Simulation summary

According to DFT (r2SCAN), NaGa5Ti2O12 (space group Pbam) has a V/N of 11 Å^3/atom.
At the r2SCAN, harmonic level, Co2(CN2)3 (space group R-3c, rhombohedral) shows a frequency of the lowest-lying optic mode at the Brillouin-zone centre (r²SCAN, imaginary taken as negative) of 93 cm-1, a highest Γ-point phonon frequency without LO-TO splitting (r2SCAN) of 2099 cm-1, a lowest cell-doubling phonon frequency (r2SCAN, negative if imaginary) of 63 cm-1, a largest imaginary phonon frequency (r2SCAN, given as negative, 0 if none) of 0 cm-1, a highest phonon frequency calculated with r2SCAN of 2099 cm-1 and an average phonon frequency (r2SCAN) of 650 cm-1.
At the PBEsol, at 300 K with vibrations level, RuP3 (space group Im-3) shows a PBEsol volume at room temperature including vibrational effects of 15.99 Å^3/atom.
According to DFT (r2SCAN), LiPSe3 (space group C2/m, monoclinic) (remark: without LO-TO splitting) has a maximum zone-center phonon frequency (no LO-TO splitting) of 491 cm-1.
At the r2SCAN+D3 level, Ar3Hg (space group P63/mmc, hexagonal) shows a V/N of 52 Å^3/atom.
According to the Bethe-Salpeter equation (on r2SCAN's bands), Tl2PtCl6 (space group Fm-3m, cubic) has a BSE binding energy of the lowest singlet exciton of 0.996 eV and a singlet–triplet exchange splitting of the lowest exciton of 308.2 meV.
At the DFT (r2SCAN) level, LaBO3 (space group Pnma, orthorhombic) shows an electronic dielectric constant of 3.58, a lowest optical phonon frequency ω_opt(Γ) of 102 cm-1, a highest Γ-point phonon frequency including LO–TO splitting of 1390 cm-1 and a mean wavenumber of the polar vibrational modes of 188 cm-1.
At the DFT (r2SCAN) level, PdIrO4 (space group P2/m, monoclinic) shows a net magnetic moment μ of 0.0 Bohr magnetons per atom.
According to DFT (r2SCAN), Rh2UO6 (space group P42/mnm, tetragonal) has a calculated E_gap of 0.7 eV.
According to DFT (r2SCAN), Nb2N3 (space group Immm, orthorhombic) has a width of the spectral range with hyperbolic behavior of 0.98 eV, a chroma of 9, a color coordinate L* of 69, a color coordinate a* of -2, a b* (yellowness/blueness) of -9 and a lowest principal plasma energy of 1.11 eV.
According to DFT (r2SCAN), LaZnGe (space group P-6m2, hexagonal) has a density ρ of 6.60 g/cm^3, a decomposition energy (negative if stable) of 12 meV/atom, a cohesive energy E_c of 3.88 eV per atom and a density of states at the Fermi level of 0.56 per eV per atom.
At the phonons alone in PBEsol, at 300 K level, CaRuB4 (space group Cmmm, orthorhombic) shows an electron mean free path λ (300 K) of 8.6 nm.